First-principles data

Compound & Symmetry & Case & Theory & Remark & Result \\
\hline
α-cristobalite SiO2(101) with 4.9 NH2 per nm² & - & etch step (*O)3Si(NH2) + HF(g) → (*O)3SiF + NH3(g) (HF replacing NH2, with a neighbouring group of the surface as the proton's relay), 1.63 nm² cell & transition-state theory on HSE06-D3(BJ)//r2SCAN+rVV10 & r2SCAN+rVV10 missed its lab check on barriers; the surface is metastable, as it has a lower form & log10 of the rate of crossing the barrier in s⁻¹ (from the gas at 1 Torr, per free site, 250 °C) -5.7; log10 of the rate of crossing the barrier in s⁻¹ (from the gas at 1 Torr, per free site, 600 °C) -3.0; log10 of the rate constant of crossing the barrier in s⁻¹ (from the adsorbed state, 25 °C) -10.8; log10 of the rate constant of crossing the barrier in s⁻¹ (from the adsorbed state, 250 °C) -1.2; log10 of the rate constant of crossing the barrier in s⁻¹ (from the adsorbed state, 600 °C) 3.8 \\
reaction Al(C2H5)(Cp)* → Al(Cp)* + C2H5* on Al/Ir-terminated IrAl(110) & - & - & harmonic transition-state theory on r2SCAN+rVV10//rev-vdW-DF2 & the same calculation in rev-vdW-DF2 missed its lab check on barriers; the barrier may be far too high, as the top wasn't joined to the reactant; no saddle, as the path falls straight to the products & log10 of the backward rate constant in s⁻¹ (300 °C, per site at unit coverages) 3.7 \\
C_O point defect close to the interface of amorphous SiO$_2$ on amorphous InGaZnO$_4$ & - & 1.2 Å deep in a-SiO$_2$, measured from interface 1 & r2SCAN & one site in one model; a metastable level in HSE06; a nearby site is lower; a lower state of another sort isn't counted; includes a wider rearrangement of the stack; the same calculation in HSE06 missed its lab check & transition level above valence band of amorphous InGaZnO4 (+3/+2) 0.16 eV \\
gaseous TaF4(SMe) & - & name: tetrafluoro(methanethiolato)tantalum & G0W0@ωB97X-D3(BJ)//ωB97X-D3(BJ) & not checked against measurements & binding energy of occupied level 13 (counted from the highest, with levels of like energy grouped) 16.8 eV; binding energy of occupied level 14 (counted from the highest, with levels of like energy grouped) 17.1 eV; binding energy of occupied level 15 (counted from the highest, with levels of like energy grouped) 17.2 eV; binding energy of occupied level 16 (counted from the highest, with levels of like energy grouped) 17.6 eV; binding energy of occupied level 17 (counted from the highest, with levels of like energy grouped) 20.9 eV; binding energy of occupied level 18 (counted from the highest, with levels of like energy grouped) 24.9 eV \\
neutral complex [Ce(C$_6$H$_6$NO$_6$)(H$_2$O)$_5$] in water & - & distorted capped square antiprismatic, doublet, ligand bound by 1 amine N and 3 carboxyl O; ligand, in any protonation state: nitrilotriacetate & ωB97M-V/SMD//B3LYP-D4 with no outer waters & - & intrinsic atomic orbital charge on Ce 1.37 e; intrinsic atomic orbital charge on the nitrilotriacetate ligand -2.06 e; mean intrinsic atomic orbital charge per water ligand 0.14 e; intrinsic atomic orbital charge on the most positive H 0.425 e; spin population on Ce 1.01 \\
amorphous indium-zinc oxide (1:2 In:Zn) & - & O atom (bonded to 4 Zn; 3.11 Å from the defect) at interstitial H (charge -1; as H on metal; nearest metals Zn at 1.8 Å, In at 2.0 Å, Zn at 2.8 Å, Zn at 3.0 Å and In at 3.0 Å) & LAK on r2SCAN geometries & such values missed their lab check; a learned potential made the glass; usually not the lowest form at this charge & quadrupole coupling C_Q of ¹⁷O -3.19 MHz \\
SiBrI$_3$* dissociation to SiI$_3$* and Br* on Mo/Si-terminated t-MoSi$_2$(110) & - & - & optB88-vdW//rev-vdW-DF2 & the same calculation in rev-vdW-DF2 missed its lab check; the barrier may be too low, as DFT didn't follow the whole path & activation barrier from the adsorbed reactant 0.36 eV; energy of the transition state relative to the gas-phase reactant -2.83 eV \\
amorphous InGaZnO4 with 6.9 OH per nm² & - & reaction O-H* + SiH2Cl2 → O-SiH2Cl* + HCl (first ligand exchange), 1.16 nm² cell & r2SCAN+rVV10 & one patch of a glass that a learned potential made & zero-point correction to the activation barrier (from the adsorbed state) -0.02 eV; zero-point correction to the transition-state energy (relative to the separated reactants) 0.04 eV; zero-point correction to the adsorption energy before reaction 0.05 eV; zero-point correction to the reaction energy (from the separated reactants to the separated products) -0.09 eV \\
hafnon (HfSiO$_4$) & - & nitrogen-hydrogen pair (N$_{O}$–H$_{i}$), charge +2, atom: Hf with 7 O at 2.01 to 2.43 Å and 1 N at 2.20 Å, 2.2 Å from the defect & PBEsol ΔSCF on r2SCAN geometries & such values missed their lab check, which had only other elements; the frozen core may make Hf's shifts 10 to 20% too large & core-level Hf 4f binding-energy shift (relative to the perfect crystal) 0.59 eV \\
hydroxylated α-Al$_2$O$_3$(0001) surface with 15.3 bridging OH groups per nm² & - & band of the O-H stretch of hydrogen-bonded OH bonded to two Al and Zn (the higher in wavenumber of 2 such; one mode per cell) at the reacting site after the step O-SiMe3* + ZnEt2 → O-ZnEt* + SiMe3Et (earlier: SiMe3(NMe2) binds at O-H and loses NMe2 as HNMe2), 1.4 nm² surface cell & r2SCAN+rVV10 & such values missed their lab check in r2SCAN+rVV10; the product may have lower forms & harmonic wavenumber 3584 cm-1; harmonic wavenumber with D in place of H 2611 cm-1 \\
gallium vacancy near the heterointerface of pseudomorphic In$_{0.5}$Ga$_{0.5}$As grown on InP(001) & - & 5.2 Å into the In$_{0.5}$Ga$_{0.5}$As from interface 1, site bonded to 4 As & HSE06 & one site in one model; the defect moves or rebonds away from this site; this method missed its lab check & isotropic Ga-69 hyperfine coupling of the atom with the most spin (charge state 0) 1987.5 MHz \\
the gas-phase dissociative electron attachment e⁻ + WOCl4(thf) → WOCl3(thf) + Cl⁻ & - & thf: tetrahydrofuran & B2GP-PLYP-D3(BJ)//ωB97X-D3(BJ) & not checked against measurements & thermochemical threshold energy at 0 K -0.78 eV \\
clean InN(0001) with a 2×2 In-adatom reconstruction & - & reaction N2H4(g) → N2H3* + H* (dissociative adsorption; N2H3 goes to the In rest atom and H to the In adatom) at an adatom and the nearest rest atom (bare In and bare In), 1.30 nm² supercell & r2SCAN+rVV10 & not checked against measurements; its electronic state is in doubt & reaction energy (from the separated reactants to the product) -1.19 eV \\
amorphous In-Ga-Zn oxide (In:Ga:Zn = 3:2:1) & - & O atom (bonded to 2 In and 1 Ga; 2.67 Å from the defect) at an O vacancy (charge +2; the missing O was bonded to 2 In and 1 Ga; nearest metals Ga at 2.3 Å, In at 2.5 Å, In at 2.6 Å, Zn at 2.9 Å and In at 3.1 Å) & LAK on r2SCAN geometries & such values missed their lab check; a learned potential made the glass & quadrupole coupling C_Q of ¹⁷O 4.64 MHz \\
bare, unpassivated (001) surface of the monoclinic polymorph of HfO$_2$ & - & C atom (bonded to 2 H, C and Zn) of intact adsorbed ZnEt2, areal coverage of 0.95 per square nanometer & HSE06 ΔSCF on r2SCAN+rVV10 geometries & its lab check passed, but had no case like this; the surface is metastable, as it has a lower form & core-level C 1s binding energy (from the vacuum level of the adsorbate-free surface, calibrated to one measured line) 289.16 eV \\
C diffusion along the Σ11 (113)[1-10] symmetric tilt grain boundary in fcc Cu & - & - & r2SCAN & this method missed its lab check & segregation energy from its most stable site in bulk Cu (negative if bound) -0.75 eV \\
Ga3AlP4 & P-43m & interstitial N, an ordered alloy & HSE06 & a lower state may be missing; this method missed its lab check on levels & zero phonon line (hole capture at charge -1) 1.26 eV; relaxation energy (hole capture at charge -1) 0.50 eV; mean phonon energy (hole capture at charge -1) 51 meV; lower bound on the Huang Rhys factor (hole capture at charge -1) 9.7; classical barrier to nonradiative capture (hole capture at charge -1) 0.29 eV; emission peak if radiative (hole capture at charge -1) 0.76 eV \\
C2H4 adsorbed on Al/Ru-terminated RuAl(110) & - & - & rev-vdW-DF2 & - & shortest bond from adsorbate C to surface Ru 2.16 Å; shortest bond from adsorbate C to surface Al 2.47 Å; shortest bond from adsorbate H to surface Ru 2.00 Å; longest C-H bond length within the adsorbate 1.15 Å; C-C bond length within the adsorbate 1.45 Å \\
reaction Ru(C6H6)(tmm)* → Ru(cyclo[CCHCHCHCHCH])(tmm)* + H* on Ru(0001) precovered with 3.1 tmm per nm² & - & 1.59 nm² cell, tmm: trimethylenemethane & RPBE//rev-vdW-DF2 & the barrier may be too high, as the path starts above the reactants' lowest state; it binds differently on the clean surface & energy of the transition state less that on the clean surface, both relative to the gas 2.92 eV \\
ordered Hf$_{0.5}$Zr$_{0.5}$O$_2$ & Pc, monoclinic & silicon-silicon pair (Si$_{Hf}$–Si$_{Hf}$), polar orthorhombic phase, Hf and Zr in alternate (001) planes, charge -1, spin 1/2, about C1 symmetry, nucleus: O with 1 Si at 1.67 Å and 2 Zr at 2.19 to 2.38 Å, 2.38 Å from the atom with the most spin & r2SCAN on HSE06 geometries & this charge is never the stable one; in a test radical the isotropic part was over 25% off the all-electron value & isotropic ¹⁷O hyperfine coupling a -5.64 MHz; axial ¹⁷O hyperfine coupling b (A∥ = a + 2b) -3.29 MHz \\
reaction TaH2(NH3)Cp2* → TaH2Cp2* + NH3* on N-terminated ε-TaN(10-11) & - & - & optB88-vdW//rev-vdW-DF2 & this method puts whole depositions too far uphill; an adsorbate's ring lies on the surface, and has nearly left its metal & reaction energy (each species adsorbed separately) -1.34 eV \\
organosilicate glass (SiCOH) with CH3/Si = 1/3 (Si$_{30}$C$_{10}$O$_{55}$H$_{30}$ model) & - & reaction Si-O + HBr → Si-Br + H-O of one molecule with one Si-O bond, at one Si–O–Si linkage of 122°, 1.65 Å breaking bond selected for a low-energy saddle point, target Si bonded to 3 O and 1 C, leaving O to 2 Si & r2SCAN on r2SCAN+rVV10 geometries & not checked against measurements; the glass is a bond-switching model & energy of the molecule beside the bond before it reacts (relative to the free gas and the empty glass) -0.22 eV \\
amorphous indium gallium zinc oxide with an atomic ratio of In:Ga:Zn = 5:1:3 & - & O atom (bonded to 3 In and 1 Zn; 3.27 Å from the defect) at an O vacancy holding one H (charge -1; as H on metal; the missing O was bonded to 4 In; nearest metals In at 1.7 Å, In at 1.8 Å, In at 2.2 Å, In at 2.4 Å and Zn at 3.2 Å) & r2SCAN & not checked against measurements; a learned potential made the glass; it may ionize in a larger cell; metals trap two of the electrons, and in HSE06 such forms are almost never as stable as charge +1; without the cell's charged background, about 0.2 eV higher per unit of positive charge; with the core hole its sign may differ & initial-state O 1s binding-energy shift (relative to its element's mean in the defect-free film) -0.22 eV; initial-state O 1s binding-energy shift (relative to the same atom without the defect) -0.10 eV \\
HfOF$_2$ in the amorphous phase & - & ligand transfer F* + Sn(acac)2 → acac* + SnF(acac), which hands acac to a top Hf atom (originally bonded to 6 F), 1.39 nm² supercell & r2SCAN+rVV10 & this method missed its lab check on barriers; a lower path may exist; a more strongly bound state lies off this path; one site of one small amorphous model & overall barrier (largest rise from any state to a later one, desorption included) 0.93 eV \\
amorphous indium gallium zinc oxide with an atomic ratio of In:Ga:Zn = 2:1:2 & - & O atom (bonded to 1 In, 1 Ga and 1 Zn; 3.97 Å from the defect) at an O vacancy holding one H (charge +1; as H on metal; the missing O was bonded to 1 In, 1 Ga and 1 Zn; nearest metals Ga at 1.9 Å, Zn at 2.2 Å, Zn at 2.7 Å, In at 3.0 Å and Ga at 3.7 Å) & r2SCAN & such values missed their lab check; a learned potential made the glass; the sign means little, as η is near 1 & quadrupole coupling C_Q of ¹⁷O -3.69 MHz; field-gradient asymmetry η 0.95 \\
antipolar orthorhombic (Pbca) HfO2 with Ba on 6.25% of the cation sites and compensating vacancies on 3.12% of the O sites & - & clamped to the polar phase's (001) plane at -2% biaxial strain, in its own lowest orientation, one quasi-random Hf30Ba2O62 cell & r2SCAN+rVV10 & not checked against measurements & shortest edge of the pseudocubic cell 4.913 Å; middle edge of the pseudocubic cell 5.173 Å; longest edge of the pseudocubic cell 5.276 Å \\
gaseous Pt(CO)2(PMe3) & - & name: dicarbonyl(trimethylphosphine)platinum & G0W0@ωB97X-D3(BJ)//ωB97X-D3(BJ) & not checked against measurements & binding energy of occupied level 19 (counted from the highest, with levels of like energy grouped) 24.8 eV; binding energy of occupied level 20 (counted from the highest, with levels of like energy grouped) 34.0 eV \\
Ga dangling bond (backed by three N) with added SH near the interface of Al2O3 on Al0.25Ga0.75N(0001) & - & Al$_2$O$_3$/Al$_{0.25}$Ga$_{0.75}$N interface 1, gallium-polar (0001) orientation of the Al$_{0.25}$Ga$_{0.75}$N, 0.8 Å into the Al$_{0.25}$Ga$_{0.75}$N & HISS & one site in one model; shallow levels aren't counted; a lower structure may be missing; the passivant also bonds to other atoms; the passivant doesn't stay bonded at the defect; the defect moves or rebonds away from this site; a nearby site is lower; a lower state of another sort isn't counted; its depth differs with its charge & stable charge with the Fermi level at the VBM of Al0.25Ga0.75N 2 e; stable charge with the Fermi level at the CBM of Al0.25Ga0.75N 0.00 e \\
zinc-blende SiGe & F-43m & Nb on Si's site, an ordered alloy, charge -1, spin 1, about Td symmetry, nucleus: Si with 4 Ge at 2.40 Å, 6.79 Å from the atom with the most spin, mean of 12 alike, the lower in isotropic coupling's size of 2 such & PBEsol on HSE06 geometries & the isotropic part lacks core polarization & isotropic ²⁹Si hyperfine coupling a -1.56 MHz; axial ²⁹Si hyperfine coupling b (A∥ = a + 2b) -0.04 MHz \\
the gas-phase dissociative ionization e⁻ + MgCp(NHMe) → MgCp + NHMe⁺ (rearranged) + 2 e⁻ & - & - & CCSD(T)//ωB97X-D3(BJ) & not checked against measurements & thermochemical threshold energy at 0 K 9.17 eV \\
amorphous indium gallium zinc oxide with an atomic ratio of In:Ga:Zn = 2:1:3 & - & 24 In atoms, sample 5, generated by quenching, no defect introduced & HSE06 on r2SCAN geometries & such values missed their lab check, which had only other elements; a learned potential made the glass & mean size of the quadrupole coupling C_Q of ¹¹⁵In (over all) 197 MHz; mean size of the quadrupole coupling C_Q of ¹¹⁵In (over the 10 bonded to 5 O) 221 MHz; mean size of the quadrupole coupling C_Q of ¹¹⁵In (over the 12 bonded to 6 O) 168 MHz \\
the aqueous cleavage of the Si-C bond of Si(OH)3-CH3 (a cluster model of a low-k organosilicate) by HF & - & 6 further explicit waters, etchant at 1 mol/L, associative path & r2SCAN-D4/SMD//B3LYP-D4 & this method missed its lab check & Gibbs energy of the reactant complex relative to the separated reactants (25 °C) 8.7 kJ/mol; Gibbs energy of the first transition state relative to the separated reactants (Si-F forms and H transfer, 25 °C) 63.3 kJ/mol; Gibbs energy of the intermediate relative to the separated reactants (adduct, 25 °C) 32.3 kJ/mol; Gibbs energy of the second transition state relative to the separated reactants (Si-C breaks and 3 H transfers, 25 °C) 150.5 kJ/mol; Gibbs energy of the product complex relative to the separated reactants (25 °C) -92.5 kJ/mol \\